According to SOGGA, Sc6Pt4AlGa (C2/m) has an energy of formation of -0.98 eV per atom.